Computed values

r2SCAN gives trigonal GaTa2Zr2B6 [#156] a shear modulus of elasticity of 170 GPa and an E of 408 GPa. r2SCAN+rVV10 with HSE06 band edges gives a CoO(100)/Zn2SnO4(001) [spinel (100)] junction a VBM of CoO relative to Zn2SnO4 of 1.26 eV and a CBM of CoO relative to Zn2SnO4 of 2.06 eV. r2SCAN+rVV10 with HSE06 band edges gives NbIr3(100)/BaZrO3(100) (remark: this method failed a lab check: a barrier's change between two metals on one substrate) an electron Schottky barrier of 1.19 eV and a hole Schottky barrier of 3.49 eV. r2SCAN+rVV10 gives monoclinic Ga2O3(100) with a V3B4(001) overlayer (remark: this method failed a lab check: work of separation) a work of separation W_sep of 2.57 J/m². r2SCAN predicts that orthorhombic IrOsEr(301) [#74] has a WF of 3.7 eV. r2SCAN with HSE06 band edges gives Hf on GaP(001) (remark: this method failed a lab check: a barrier's change between two contacts on one III–V crystal; this method failed a lab check: a barrier's change between two nitrides or other such compounds on Si or Ge) an electron Schottky barrier of 1.17 eV and a hole Schottky barrier of 1.06 eV. r2SCAN+rVV10 gives ScPt3(110) with a Hf(0001) overlayer, coincidence cell 4 a work of separation W_sep of 5.93 J/m², a shortest interatomic distance across the interface of 2.60 Å and a Φ(Hf) − Φ(ScPt3) of -0.271 eV. r2SCAN+rVV10 predicts that LiBr(100) with a LaRu2(100) overlayer (remark: this method failed a lab check: work of separation) has a work of separation W_sep of 0.574 J/m². r2SCAN+rVV10 gives BeO(10-10) with a CuFeO2(11-20) overlayer a work of separation W_sep of 0.893 J/m², a shortest interatomic distance across the interface of 1.66 Å and an interfacial dipole shift of -0.166 eV. r2SCAN gives cubic TaHf3O [#221] (partner: Mg(0001)) a work of adhesion W_ad on Mg(0001) (r2SCAN) of 2.64 J/m² and a ratio of work of adhesion to work of cohesion for the interface with Mg(0001) (DFT-r2SCAN) of 2.16. r2SCAN predicts that orthorhombic PbGe7O16 [#65] has an atomic volume of 10 Å³/atom. r2SCAN+rVV10 gives AlSb(110) with a NaBr(100) overlayer a work of separation W_sep of 0.289 J/m², a shortest interatomic distance across the interface of 2.58 Å and an interfacial dipole shift of -1.37 eV. r2SCAN+rVV10 with HSE06 band edges gives a CaI2(0001)/Pd3P2S8(0001) junction a VBM of CaI2 relative to Pd3P2S8 of 0.214 eV and a CBM of CaI2 relative to Pd3P2S8 of 1.97 eV. r2SCAN predicts that Hf2OsZn [P4/mmm] has a shear modulus of elasticity of 95 GPa and an E of 240 GPa. r2SCAN+rVV10 with HSE06 band edges gives Pm-3m ScAl3(111) on Fm-3m MgO(100), fit 2 (remark: this method failed a lab check: a barrier's change between two metals on one substrate) an electron Schottky barrier of 2.86 eV and a hole Schottky barrier of 3.83 eV. r2SCAN+rVV10 with HSE06 band edges predicts that Nb(110)/CaO(100), coincidence cell 2 (remark: this method failed a lab check: a barrier's change between two metals on one substrate) has an electron Schottky barrier of 1.24 eV and a hole Schottky barrier of 4.08 eV. r2SCAN gives tetragonal HfPa2SiN2 [#119] (treated as non-magnetic) an atomic volume of 16 Å³/atom. r2SCAN+rVV10 gives ZnGeO3(0001) with a Fe2O3(0001) overlayer a work of separation W_sep of 2.26 J/m², a shortest interatomic distance across the interface of 2.16 Å and an interfacial dipole shift of -0.563 eV.